Calculated properties

formula & space group & case & theory & remark & result \\
\hline
spinel ZnGa2O4 & Fd-3m & Ni substituting for Zn, 1 in 4 & DFT (PBEsol) & - & total magnetic moment per cell 2 Bohr magnetons; largest local spin magnetic moment μ$_{spin}$ 1.514 Bohr magnetons \\
tetragonal ScPt$_2$Zn & P4/mmm & (110) surface, 9.3 Å film & hybrid DFT (HSE06) & doubtful: it includes the strain energy of another functional's geometry & surface energy 1.22 J/m2 \\
tetragonal Hf$_2$RhAu$_3$ & P4mm & (110) surface, 7.4 Å film & DFT (r2SCAN) & - & workfunction 4.53 eV \\
hexagonal LaNi$_2$Al$_3$ & P6/mmm & - & DFT (PBEsol) & - & electronic DOS in a window of about ±0.4 eV centered on the Fermi energy 0.642 states/eV per atom \\
tetragonal Ta$_5$NbIn$_2$ & I4/mmm & - & DFT (r2SCAN) & - & volumetric mass density 13.59 g cm⁻³; nearest-neighbor distance averaged over all atoms 2.868 angstrom; cell length a 4.857 angstrom; lattice constant c 12.71 angstrom; mean nearest-neighbour (NN) distance of tantalum for a coordination number of 9 2.899 angstrom; mean nearest-neighbour (NN) distance of niobium for a coordination number of 9 2.871 angstrom \\
huntite-type LaFe$_3$B$_4$O$_{12}$ & - & S incorporated on the O sublattice (SO) (site 3 of 3), 4.17% S & PBEsol+DMFT & not the ground state & largest screened d-shell local moment in the paramagnetic phase 4.751 Bohr magnetons; highest instantaneous on-site magnetic moment of the d electrons 4.774 Bohr magnetons \\
FeAsO4 & Pmn21 & (100) surface, 8.7 Å film & DFT (r2SCAN) & not the ground state & nearest-neighbor distance averaged over all atoms 1.737 angstrom; slab thickness between the outermost nuclei 8.298 angstrom; minimum distance between any two atoms 1.669 angstrom \\
Ta8Pt & Fmmm & W substituting for Ta (next to 8 Ta), 1 in 32 & DFT (r2SCAN) & - & cell length a 4.650 angstrom; unit-cell parameter b 9.903 angstrom; lattice constant c 13.70 angstrom; avg. dopant–NN distance (8 neighbors) 2.802 angstrom; ΔV/V (per-atom volumes) -0.351 % \\